MS2 predicts that PdPbS (Pca21) (remark: doubtful: it includes the strain energy of another functional's geometry) has a formation energy of -0.35 eV per atom. PET-OMAD-S (machine-learned potential) gives orthorhombic MgHfZrIn (Pmma, orthorhombic) (SL with (m, n) = (1, 1)) a formation energy of -0.15 eV per atom.